crystal, system, theory, remark, result
gas-phase reaction TiI4 + HF → TiFI3 + HI, -, r2SCAN-D4//PBE0-D3(BJ), not checked against measurements, "heat of reaction at 298 K (ΔH, negative if exothermic) -34.9 kJ/mol"
gas-phase reaction Sc(NiPr2)3 → Sc(NHiPr)(NiPr2)2 + propene, -, PBE0-D3(BJ), not checked against measurements, "heat of reaction at 298 K (ΔH, negative if exothermic) 76.9 kJ/mol; reaction entropy at 298 K and 1 bar 213 J/(mol K)"
gas-phase reaction W(OMe)5 → WH(OMe)4 + HCHO, -, ωB97M(2)//PBE0-D3(BJ), not checked against measurements, "heat of reaction at 298 K (ΔH, negative if exothermic) 198.2 kJ/mol"
vapor-phase ligand metathesis of B(CH3)3 with Si2H6 giving BH(CH3)2 and CH3SiH2SiH3, -, r2SCAN-D4//ωB97X-D3(BJ), not checked against measurements, heat of reaction ΔH at 298 K 14.0 kJ/mol
gas-phase oxidative addition Pt(CH3)2(cod) + NH3 → PtH(CH3)2(NH2)(cod), "cod: 1,5-cyclooctadiene", ωB97M-V//ωB97X-D3(BJ), this method missed its lab check on transition metals' reaction enthalpies; the path may end in a higher isomer of the product, heat of reaction ΔH at 298 K 127.1 kJ/mol; molar Gibbs energy change on reaction at 100 °C and a pressure of 1 bar 183.6 kJ/mol; molar Gibbs energy change on reaction at 200 °C and a pressure of 1 bar 198.8 kJ/mol; molar Gibbs energy change on reaction at 300 °C and a pressure of 1 bar 213.9 kJ/mol; molar Gibbs energy change on reaction at 400 °C and a pressure of 1 bar 228.9 kJ/mol
gas-phase reaction Ru(hfac)3 + H2O → Ru(OH)(hfac)2 + Hhfac, hfac: hexafluoroacetylacetonato, ωB97M-V//PBE0-D3(BJ), not checked against measurements, "heat of reaction at 298 K (ΔH, negative if exothermic) 153.5 kJ/mol; reaction Gibbs free energy at 298 K and 1 bar 135 kJ/mol; reaction Gibbs free energy at 500 K and 1 bar 120 kJ/mol; reaction Gibbs free energy at 700 K and 1 bar 106 kJ/mol"
gas-phase reaction Al(CH3CH(CH2)CH3)2(dmap) → Al(CH3NCH2CH(CH3)O)(CH3CH(CH2)CH3)2 + CH3, dmap: 1-dimethylamino-2-propoxide, r2SCAN-D4//PBE0-D3(BJ), not checked against measurements, ΔH_rxn at 298 K 273.1 kJ/mol
gas-phase reaction SbH2Me → SbH + CH4, -, PBE0-D3(BJ), not checked against measurements, "heat of reaction at 298 K (ΔH, negative if exothermic) 63.0 kJ/mol; reaction entropy at 298 K and 1 bar 114 J/(mol K)"
the gas-phase reaction ZrCp(OiPr)3 → ZrCpH(OiPr)2 + Me2CO, -, ωB97M(2)//PBE0-D3(BJ), not checked against measurements, "heat of reaction at 298 K (ΔH, negative if exothermic) 205.8 kJ/mol"
vapor-phase ligand metathesis of Si(OCH3)4 with Si2H6 giving SiH(OCH3)3 and CH3OSiH2SiH3, -, PBE0-D3(BJ)//ωB97X-D3(BJ), not checked against measurements, heat of reaction ΔH at 298 K 42.2 kJ/mol
gas-phase reaction Si(NEtMe)(OMe)3 → SiH(OMe)3 + MeN=CHMe, -, CCSD(T)//PBE0-D3(BJ), not checked against measurements, "heat of reaction at 298 K (ΔH, negative if exothermic) 147.1 kJ/mol"
gas-phase reaction CH3CH2OH + cyclo[OSiH2OSiH2OSiH2] → CH3CH2OSiH2OSiH2OSiH2OH, second reactant: a molecular model of a siloxane ring of three Si; surface modeled: silica, CCSD(T)//ωB97X-D3(BJ), not checked against measurements, heat of reaction ΔH at 298 K -29.8 kJ/mol
gas-phase reaction MoF6 + NH3 → MoF5(NH2) + HF, -, CCSD(T)//PBE0-D3(BJ), not checked against measurements, "heat of reaction at 298 K (ΔH, negative if exothermic) 9.5 kJ/mol"
gas-phase ligand exchange between HfCl4 and Al(N(CH3)2)3 to form Hf(N(CH3)2)Cl3 and Al(N(CH3)2)2Cl, -, ωB97M-V//ωB97X-D3(BJ), not checked against measurements, heat of reaction ΔH at 298 K -18.3 kJ/mol; molar Gibbs energy change on reaction at 100 °C and a pressure of 1 bar -31.2 kJ/mol; molar Gibbs energy change on reaction at 200 °C and a pressure of 1 bar -34.4 kJ/mol; molar Gibbs energy change on reaction at 300 °C and a pressure of 1 bar -37.5 kJ/mol; molar Gibbs energy change on reaction at 400 °C and a pressure of 1 bar -40.6 kJ/mol
gas-phase reaction Hf(OEt)4 + H2S → Hf(OEt)3(SH) + EtOH, -, ωB97M(2)//PBE0-D3(BJ), not checked against measurements, "heat of reaction at 298 K (ΔH, negative if exothermic) 33.2 kJ/mol"
vapor-phase ligand metathesis of HfF4 with AlH(CH3)2 giving HfHF3 and Al(CH3)2F, -, PBE0-D3(BJ)//ωB97X-D3(BJ), not checked against measurements, heat of reaction ΔH at 298 K 20.3 kJ/mol
gas-phase reaction Pt(MeCp)(CH3)3 → Pt(CH3)2 + cyclo[C(CH3)CHCH(CH3)CHCH], -, ωB97M(2)//PBE0-D3(BJ), not checked against measurements, ΔH_rxn at 298 K 174.8 kJ/mol
gas-phase reaction Mo(PhEt)2 → Mo(PhEt) + PhEt, PhEt: ethylbenzene, optB88-vdW//PBE0-D3(BJ), not checked against measurements, ΔH_rxn at 298 K 349.9 kJ/mol
gas-phase reaction GaCl2(NEtMe) → GaHCl2 + MeN=CHMe, -, ωB97M-V//PBE0-D3(BJ), not checked against measurements, "heat of reaction at 298 K (ΔH, negative if exothermic) 108.4 kJ/mol; reaction Gibbs free energy at 298 K and 1 bar 59 kJ/mol; reaction Gibbs free energy at 500 K and 1 bar 24 kJ/mol; reaction Gibbs free energy at 700 K and 1 bar -12 kJ/mol"
gas-phase reaction Cu(OEt) → Cu(OH) + C2H4, -, CCSD(T)//PBE0-D3(BJ), not checked against measurements; a large T1 diagnostic, "heat of reaction at 298 K (ΔH, negative if exothermic) 50.8 kJ/mol"
gas-phase reaction Al(CH3CH(CH2)CH3)2(CH3O) → Al(CH3CH(CH2)CH3)(CH3CHCH2)(CH3O) + CH3, -, rev-vdW-DF2//PBE0-D3(BJ), not checked against measurements, ΔH_rxn at 298 K 312.1 kJ/mol
the gas-phase reaction Hf(N(CH3)2)3Cp + cyclo[CH2SiH2CH2SiH2] → Hf(CH2SiH2CH2SiH2N(CH3)2)(N(CH3)2)2Cp, second reactant: a molecular model of a carbosilane ring of two Si; surface modeled: a low-k organosilicate, PBE0-D3(BJ)//ωB97X-D3(BJ), not checked against measurements, heat of reaction ΔH at 298 K -69.5 kJ/mol
gas-phase reaction HiPr-amd → CH3CH(CH3)NC(CH3)NC(CH3)CH3 + H2, "HiPr-amd: N,N'-diisopropylacetamidine", rev-vdW-DF2//PBE0-D3(BJ), not checked against measurements, ΔH_rxn at 298 K 85.3 kJ/mol
the gas-phase reaction MoOBr4 → MoOBr3 + Br, -, r2SCAN+rVV10//PBE0-D3(BJ), not checked against measurements, ΔH_rxn at 298 K 165.3 kJ/mol